Si-site C near the boundary between SiO2 and polar-face 4H-SiC, 0.9 Å into the amorphous SiO2 from interface 2, the C face, (000-1), of 4H-SiC against SiO2, at a site bonded to 1 C + 3 O by HISS (remark: one site in one model; one charge is only metastable; the same calculation in HSE06 missed its lab check) → transition level above valence band of 4H-SiC (0/-1) 5.57 eV, transition level above valence band of 4H-SiC (0/-2) 4.95 eV, transition level above valence band of 4H-SiC (-1/-2) 4.32 eV